First-principles data

crystal & space group & system & method & remark & result \\
\hline
PbHgZnTe$_{3}$ & No. 107 & pressurized to 2 GPa & r2SCAN & - & average volume per atom 28.0 Å³/atom \\
Ti$_{2}$MoRh & No. 225 & - & r2SCAN & - & average volume per atom 15.1 Å³/atom \\
Ba$_{2}$FeCu$_{3}$Ga$_{10}$ & No. 8 & - & r2SCAN & - & a-axis length 10.99 Å; b-axis lattice constant 7.066 Å; cell length c 8.285 Å; theoretical density 6.785 g/cm^3; avg. NN distance r$_{NN}$ 2.529 Å; β angle of the conventional unit cell 112.0 deg \\
Sr$_{2}$Ca$_{2}$Sb$_{2}$Se & No. 139 & - & MACE-MPA-0 (machine-learned potential) & without LO-TO splitting & highest Γ-point phonon frequency 316 1/cm \\
Sn$_{6}$TeSe & No. 25 & biaxially strained by -1.6% in the (010) plane & PET-OMAD-S (machine-learned potential) & - & average volume per atom 26.9 Å³/atom \\
HfTi3O8 & C2/m & - & PBEsol & - & theoretical minimum direct band gap 1.937 eV \\
BaHfSb$_{2}$O$_{8}$ & No. 12 & - & LDA & doubtful & harmonic mean of the directional hole effective masses 3.285 m0 \\
CoNiCu & No. 129 & - & MACE-MPA-0 (machine-learned potential) & without LO-TO splitting & highest Γ-point phonon frequency 247 1/cm \\